First-principles data

ordered Sn0.5Ge0.5O2, two-dimensional (2D) nanosheet, -0.8% uniaxial strain along a shortest lattice vector by HSE → electron affinity χ 5.02 eV
Sn2Pt2S4Te3Se, two-dimensional (2D) nanosheet by GGA-PBE (remark: doubtful: the k-points may have missed a band edge, or a crossing of bands) → electron affinity χ 4.60 eV
InCr3O4Cl4, two-dimensional (2D) nanosheet, -0.75% biaxial strain in its plane by GGA-PBE (remark: doubtful) → electron affinity χ 4.45 eV
In2TeSe, sheet, +3% biaxial strain in its plane by GGA-PBEsol (remark: doubtful) → electron affinity χ 4.79 eV
W2S3Se, sheet by HSE06@PBE (remark: doubtful) → electron affinity χ 3.12 eV
SnGeBi4Te8, two-dimensional (2D) nanosheet by r²SCAN (remark: doubtful) → electron affinity χ 4.91 eV
ordered GeS0.5Se0.5, two-dimensional (2D) nanosheet, +4% biaxial strain in its plane by GGA-PBEsol → electron affinity χ 3.66 eV
Bi3SbS3Te3, two-dimensional (2D) nanosheet, +2% biaxial strain in its plane by HSE06@PBE (remark: doubtful) → electron affinity χ 5.00 eV
lead(II) oxide, two-dimensional (2D) nanosheet by HSE03 → electron affinity χ 1.83 eV
ordered Cd0.5Zn0.5Cl2, two-dimensional (2D) nanosheet, +0.5% biaxial strain in its plane by HSE → electron affinity χ 3.39 eV
ordered W0.5Mo0.5Se2, two-dimensional (2D) nanosheet by revPBE → electron affinity χ 3.72 eV
PdPtSe2S2, two-dimensional (2D) nanosheet, +0.75% uniaxial strain along a shortest lattice vector by GGA-PBEsol → electron affinity χ 4.14 eV